Simulation summary

We ran PBE on Fe3PdN (Pm-3m) (on the lattice of Fe3NiN) and found that its mean nearest-neighbour distance is 2.044 Å and its mean Pd-site bond distance (CN = 12) is 2.670 Å.

When Ta2Nb3C5 (Immm) (on the lattice of Ta2Nb3N5) is calculated with r2SCAN, the mean nearest-neighbour distance is 2.180 Å and the mean C-site bond distance (CN = 6) is 2.208 Å.

When stannite-type SnFeCu2Se4 (uniaxial strain ∥ [110]: -1.5%, transverse dimensions constant) is calculated with PBEsol, the mean nearest-neighbour distance is 2.391 Å, the shortest Sn–neighbor distance in the first coordination shell is 2.622 Å and the longest Sn–neighbour distance in the first coordination sphere is 2.631 Å.

We ran PBEsol on Ge2InSb3Te4Se4 (Cm) (on the lattice of Ge2BiSb3Te4Se4) and found that its mean nearest-neighbour distance is 2.719 Å and its mean In-site bond distance (CN = 6) is 3.023 Å.

We ran PBEsol on HfWO5 (I4mm) (on the lattice of TiWO5) and found that its mean nearest-neighbour distance is 1.816 Å and its mean Hf-site bond distance (CN = 5) is 1.927 Å.

We ran PBEsol on Ti7C3N4 (I4mm) (under biaxial strain of +3% in the (001) plane, other dimensions fixed) and found that its mean nearest-neighbour distance is 2.113 Å, its shortest Ti–neighbor distance in the first coordination shell is 2.095 Å and its longest Ti–neighbour distance in the first coordination sphere is 2.184 Å.

When a two-dimensional structure of TaZrMoS6 is calculated with PBE, the mean nearest-neighbour distance is 2.481 Å, the thickness between the outermost atoms is 3.023 Å, the unit-cell edge length a is 5.966 Å and the mean S-site bond distance (CN = 3) is 2.499 Å.

When a two-dimensional structure of BiSnSbTe4 (biaxial strain ε∥ = -1.5%) is calculated with PBE, the mean nearest-neighbour distance is 3.088 Å, the thickness between the outermost atoms is 11.38 Å, the shortest Bi–neighbor distance in the first coordination shell is 3.060 Å and the longest Bi–neighbour distance in the first coordination sphere is 3.284 Å.

We ran PBE on PbPt2S2Te (P-4m2) (+1.6% biaxial strain in the (100) plane, other dimensions held) and found that its mean nearest-neighbour distance is 2.490 Å, its shortest Te–neighbor distance in the first coordination shell is 2.575 Å and its longest Te–neighbour distance in the first coordination sphere is 2.578 Å.

When Sn2GeSi (Pmm2) (under biaxial strain of +3% in the (001) plane, other dimensions fixed) is calculated with PBEsol, the mean nearest-neighbour distance is 2.605 Å, the shortest Sn–neighbor distance in the first coordination shell is 2.651 Å and the longest Sn–neighbour distance in the first coordination sphere is 2.810 Å.

We ran PBEsol on SnTiBa2O6 (Amm2) (uniaxial strain ∥ [001]: +2.4%, transverse dimensions constant) and found that its mean nearest-neighbour distance is 2.130 Å, its shortest O–neighbor distance in the first coordination shell is 1.838 Å and its longest O–neighbour distance in the first coordination sphere is 2.088 Å.

We ran PBE on ZrAu4S4 (I-42m) (at the lattice parameters of Au4TiS4) and found that its mean nearest-neighbour distance is 2.507 Å and its mean Zr-site bond distance (CN = 4) is 2.489 Å.